crystal & space group & system & method & remark & result \\
\hline
aqueous conversion of [In(C2H3N3)2(H2O)4]³⁺ (octahedral, singlet, ligand bound by 2 ring N, protonated at ring N ×2) to [In(C2H3N3)2(H2O)5]³⁺ (pentagonal bipyramidal, singlet, ligand bound by 2 ring N, protonated at ring N ×2) & - & balanced by liquid water; ligand, in any protonation state: 1,2,4-triazole & ωB97M-V/SMD//B3LYP-D4 with 12 explicit outer waters and a learned potential's vibrations & not checked against measurements; unsure by about 10 kJ/mol & standard Gibbs free energy change at 25 °C 5.0 kJ/mol \\
clean W(110) surface & - & tetrakis(ethylmethylamido)hafnium adsorbed on a full inhibitor layer of trimethoxy(propyl)silane (bound by Si(nPr)(OMe)3 → SiC5H13O2* + CH2O* + ½ H2; 2.0 per nm²), less one molecule per cell,, 1.48 nm² surface unit cell & transition-state theory on optB88-vdW//r²SCAN+rVV10 & not checked against measurements; the reference layer relaxed to a lower form; with estimated vibrations & Arrhenius parameter E$_a$ of molecular desorption at 250 °C 1.48 eV; log10 of the first-order rate constant for molecular desorption in s⁻¹ at 150 °C 2.8; log10 of the first-order rate constant for molecular desorption in s⁻¹ at 250 °C 6.2; log10 of the first-order rate constant for molecular desorption in s⁻¹ at 350 °C 8.5 \\
clean Mo(110) surface & - & (tert-butylimido)tris(dimethylamido)tantalum adsorbed, 1.12 nm² surface unit cell & transition-state theory on optB88-vdW//r²SCAN+rVV10 & not checked against measurements & Arrhenius parameter E$_a$ of molecular desorption at 250 °C 3.71 eV; log10 of the first-order rate constant for molecular desorption in s⁻¹ at 150 °C -20.9; log10 of the first-order rate constant for molecular desorption in s⁻¹ at 250 °C -12.4; log10 of the first-order rate constant for molecular desorption in s⁻¹ at 350 °C -6.6; log10 of the first-order rate constant for molecular desorption in s⁻¹ at 450 °C -2.5 \\
cubic intermetallic Al$_3$Sc & Pm$\bar{3}$m, cubic & H interstitial migration, at the highest-energy saddle point for 3D diffusion, H coordinated by 2 Al and 1 Sc & DFT-r2SCAN & rough, from a coarse k-mesh & relaxation volume ΔV$_{rel}$ 4.4 Å^3 \\
4H-SiC & - & S$_\text{C}$, polytype 4H, site C_h, q = +2, N$_{def}$ = 1E20 cm^-3, carrier scattering excluded, direction-averaged & HSE06 (partly with r²SCAN force constants) + T-matrix and Boltzmann transport & the same calculation in r2SCAN missed its lab check on dopants that give free carriers; the defect's scattering is probably a little low & lattice thermal conductivity suppression (1 − κ$_L$/κ$_L$,0) at room temperature 36 %; thermal resistivity increment ΔW (300 K) 1.2 m K/kW \\
F atom loss from gaseous ReOF$_2$ to form ReOF & - & - & CCSD(T)//ωB97X-D3(BJ) & not checked against measurements; some of this molecule's thresholds have a large triples correction & energy required to break the bond at T = 0 K 5.41 eV \\
the gas-phase abstraction Al(CH3CH(CH3)O)(CH3)2 + CH3 → Al(CH3CH(CH2)O)(CH3)2 + CH4 & - & - & transition-state theory with Eckart tunneling on ωB97M-V//ωB97X-D3(BJ) & - & log10 per-collision reaction probability (HPL, 100 °C) -11.2; log10 per-collision reaction probability (HPL, 200 °C) -10.0; log10 per-collision reaction probability (HPL, 300 °C) -9.2; log10 per-collision reaction probability (HPL, 400 °C) -8.5 \\
hafnon (HfSiO$_4$) & - & Vac$_\text{Hf}$, spin state with total moment 0 μB for defect charge 0 and 1 μB for defect charge -1 & HISS & a lower electronic state was found; one charge is never the lowest (negative U); one vibration describes it poorly; such values missed their lab check & Huang–Rhys factor on the q = 0 potential energy surface, starting from the q = -1 structure 36; effective mode energy in charge state 0, one-dimensional 0/-1 configuration coordinate 105 meV; Huang–Rhys factor on the q = -1 potential energy surface, starting from the q = 0 structure 160; effective mode energy in charge state -1, one-dimensional 0/-1 configuration coordinate 33 meV \\
dissociation of adsorbed H$_2$ into 2 H adatoms on the Al-terminated RuAl(100) surface & - & - & r²SCAN+rVV10//rev-vdW-DF2 & the same calculation in rev-vdW-DF2 missed its lab check & energy barrier for the surface reaction from the adsorbed initial state 0.84 eV; apparent activation energy relative to the gas-phase reactant 0.80 eV \\
amorphous SiO$_2$ with a methylated surface, used as a model of SiOCH, having 2.8 Si-CH$_3$ and 1.4 OH per square nanometer & - & inhibitor layer of acetylacetone (enol) (bound by Hacac + OH* → C5H7O2* + H2O), 1.45 nm² surface unit cell & HSE06-D3(BJ)//r²SCAN+rVV10 & r2SCAN+rVV10 missed its lab check on layers' densities and losses; another form might fill its gaps; one patch of a glass that a learned potential made; the slab may have a lower form; this layer may not form & incremental reaction energy per molecule from 0 to 0.7 molecules per nm² -0.03 eV; incremental reaction energy per molecule from 0.7 to 1.4 molecules per nm² 1.25 eV \\
a-In–Ga–Zn–O with cation ratio In:Ga:Zn = 2:1:1 & - & In atom (bonded to 6 O; 3.65 Å from the defect) at an O vacancy holding one H (charge -1; as H on metal; the missing O was bonded to 3 In and 1 Zn; nearest metals Ga at 1.6 Å, In at 1.7 Å, In at 2.4 Å, Zn at 3.0 Å and In at 3.6 Å) & HSE06 on r²SCAN geometries & such values missed their lab check, which had only other elements; a learned potential made the glass; metals trap two of the electrons, and in HSE06 such forms are almost never as stable as charge +1 & ¹¹⁵In C_Q -132 MHz \\
bare (100)-oriented Si$_{0.5}$Ge$_{0.5}$ surface reconstructed into a p(2×2) pattern of tilted dimers & - & reaction Ge2H6 → GeH2(GeH3)* + H*, 1.22 nm² surface unit cell & r²SCAN+rVV10 & this method missed its lab check on barriers; a lower path may exist; one random arrangement of the alloy & activation energy E$_a$ referenced to the adsorbed state 0.24 eV; energy of the transition state with respect to the separated reactants -0.47 eV \\
amorphous Ga2O3 & - & O atom (bonded to 3 Ga; 3.25 Å from the defect) at an O vacancy (charge 0; the missing O was bonded to 3 Ga; nearest metals Ga at 1.6 Å, Ga at 1.6 Å, Ga at 1.9 Å, Ga at 3.4 Å and Ga at 3.5 Å) & LAK on r²SCAN geometries & such values missed their lab check; a learned potential made the glass & ¹⁷O QCC (C_Q) 4.93 MHz \\
diamond cubic Si & Fd$\bar{3}$m, cubic & (Vac$_\text{Si}$ + Ga$_\text{Si}$) complex, charge 0, spin 1/2, about Cs symmetry, nucleus: Si with 4 Si at 2.36 Å, 5.91 Å from the atom with the most spin, mean of 2 alike & PBEsol on HSE06 geometries & - & site spin magnetisation (Voronoi-cell integration) 0.016 electrons \\
polar orthorhombic ZrO$_2$ with Ti substituting for 12.5% of the cations & - & relaxed lattice parameters and positions (zero stress), one Zr$_{28}$Ti$_4$O$_{64}$ SQS, no configurational averaging & DFT (LDA) & not checked against measurements & lattice constant a 5.186 Å; b lattice parameter 4.971 Å; c lattice parameter 4.999 Å \\
interstitial O$_2$ in low-density a-InGaZnO$_4$ (5.53 g/cm³) & - & mean over sites beside voids & DD-PBE0 & a learned potential made the glass; not checked against measurements, and a related check on crystals missed & E$_c$ − ε(0/2−) 0.79 eV; E$_c$ − ε(0/−) 0.90 eV; E$_c$ − ε(−/2−) 0.68 eV \\
substrate-free HfO$_2$ film 6 cation layers thick, cut parallel to the (001) plane of the tetragonal P42/nmc crystal & - & -3% biaxially strained bare slab, indexed to a 3.6 × 3.6 × 5.2 Å cell & HSE06 on r²SCAN+rVV10 geometries & not checked against measurements & γ$_{surf}$ (mean of both faces, relative to the equally strained crystal) 1.23 J m⁻²; ΔE vs. unstrained bulk m-phase (P21/c) 582.7 meV per cation; energy of the corresponding bulk at the same strain with respect to unstrained monoclinic (P21/c) bulk 277.6 meV per cation; abs. face-to-face vacuum-level offset 0.00 eV \\
2H-WSe$_2$ & - & Fe$_\text{W}$ & r²SCAN+rVV10 & this charge state isn't settled & Bader charge of the Fe atom in charge state 0 0.71 e \\
gaseous WHCl & - & name: chlorohydridotungsten & ωB97M-V//ωB97X-D3(BJ) & - & energy change of the cation on relaxation from the neutral geometry -0.21 eV; change in anion energy upon geometry optimization from the neutral structure -0.44 eV \\
Mo(NtBu)2(NMe2)2 adsorbed on hydroxylated monoclinic ZrO2(-111), with 4.5 bridging OH per nm² & - & non-dissociative adsorption, θ = 0.56 nm⁻² & rev-vdW-DF2//r²SCAN+rVV10 & not checked against measurements; a bond of the surface opens & adsorbate binding energy E$_b$ (more negative = stronger binding) -1.59 eV \\
zircon (ZrSiO$_4$) & - & Vac$_\text{Si}$, charge -1, spin 1/2, about C1 symmetry, nucleus: O with 1 O at 1.31 Å and 2 Zr at 2.20 to 2.32 Å, 1.31 Å from the atom with the most spin & r²SCAN on HSE06 geometries & the state is in doubt & ¹⁷O quadrupolar coupling constant C$_Q$ -13.7 MHz; site spin magnetisation (Voronoi-cell integration) 0.280 electrons \\
product complex of the vapor-phase ligand redistribution SiF$_4$ + AlH$_3$ → SiHF$_3$ + AlH$_2$F & - & singlet state & ωB97M-V//ωB97X-D3(BJ) & not checked against measurements & enthalpy change from the free reactants at 298 K -84.0 kJ/mol \\
the reaction SiHN(CH3)2* → SiN(CH3)2* + H* on Si-terminated TaSi2(10-12) & - & - & r²SCAN+rVV10//rev-vdW-DF2 & the same calculation in rev-vdW-DF2 missed its lab check & energy barrier for the surface reaction from the adsorbed initial state 0.21 eV \\
NH$_2$/NH-terminated amorphous Si$_3$N$_4$ (4.3 NH$_2$/nm², 4.3 NH/nm²) & - & inhibitor layer of acetylacetone (enol) (bound by Hacac + NH2* → C5H7O2* + NH3), 1.16 nm² surface unit cell & HSE06-D3(BJ)//r²SCAN+rVV10 & r2SCAN+rVV10 missed its lab check on layers' densities and losses; one patch of a glass that a learned potential made; the slab has a lower form; this layer may not form & saturation density of molecules, until sites are exhausted or further molecules bind over 0.5 eV more weakly than the first 2.6 molecules per nm² \\
a-In–Ga–Zn–O with cation ratio In:Ga:Zn = 10:1:1 & - & O atom (bonded to 4 In; to 3 In without the defect; 2.73 Å from the defect) at an O vacancy holding two H (charge 0; as two H on metals; the missing O was bonded to 3 In; nearest metals In at 1.7 Å, In at 2.3 Å, In at 2.3 Å, In at 3.1 Å and In at 3.6 Å) & LAK on r²SCAN geometries & such values missed their lab check; a learned potential made the glass & ¹⁷O QCC (C_Q) 1.64 MHz \\
tetragonal WSi$_2$ (tungsten silicide) & I4/mmm, tetragonal & Ti$_\text{W}$ & DFT-r2SCAN & not checked against measurements & formation energy above that of the most favorable Ti site, at the W-rich extreme where the formation energy of a native defect falls to zero 2.67 eV; formation energy above that of the most favorable Ti site, at the Si-rich extreme where the formation energy of a native defect falls to zero 0.00 eV; ΔE$_f$ relative to the most stable Ti site (midpoint chemical potentials) 0.00 eV \\
a-In–Ga–Zn–O with cation ratio In:Ga:Zn = 4:2:3 & - & O atom (bonded to 3 In and 1 Zn; to 2 In and 1 Zn without the defect; 3.45 Å from the defect) at an O vacancy (charge +2; the missing O was bonded to 2 In and 1 Zn; nearest metals Zn at 2.0 Å, In at 2.4 Å, In at 2.6 Å, In at 3.1 Å and Zn at 3.1 Å) & DFT-r2SCAN & such values missed their lab check; a learned potential made the glass & ¹⁷O QCC (C_Q) -2.73 MHz; η (EFG) 0.56 \\
3C-SiC (space group F-43m) doped with 1.8×10²¹ cm⁻³ Te occupying 3.7% of the Si sites & - & periodically repeated neutral impurity with -43m point symmetry, at the pure host's r2SCAN lattice constants, SOC not included & DFT-r2SCAN & the same calculation in HSE06 missed its lab check; another form is close in energy, and other methods may prefer it; the Fermi level is uncertain & E$_F$ − E$_V$ 2.605 eV \\
polar orthorhombic (space group No. 29) ZrO$_2$ with Ge on 3.12% of cation sites and uncompensated V_O on 1.56% of the O sublattice & - & fully relaxed (zero stress), one Zr$_{31}$GeO$_{63}$ SQS realization, single ferroelectric domain, Voigt axes 1 ∥ long lattice vector and 3 ∥ P counted from fluorite & DFT-PBEsol & not checked against measurements & e33 -1.65 C m⁻²; e31 -1.56 C m⁻²; e32 -1.87 C m⁻²; e15 -0.44 C m⁻²; e24 0.75 C m⁻² \\
Au_3 cluster on TiN(111) with NH at 100% of the next-layer N sites & - & before reaction with the surface & RPBE & the same calculation in r2SCAN+rVV10 missed its lab check; an idealized termination & energy of the heaped or upright form less the flat-lying form 1.07 eV \\
gaseous MoBr2⁻ & - & anion of: molybdenum dibromide & ωB97M-V//ωB97X-D3(BJ) & - & ground-state 2S + 1 value 6 \\
gas-phase fragmentation of the SiF$_2$Br$_2$⁻ anion to SiF$_2$Br⁻ and atomic bromine & - & - & ωB97M-V//ωB97X-D3(BJ) & not checked against measurements & E$_{diss}$ at 0 K 2.08 eV \\